First-principles data

MACE-MPA-0 (machine-learned potential) gives SiGe (Pm) an enthalpy of formation of 0.01 eV per atom.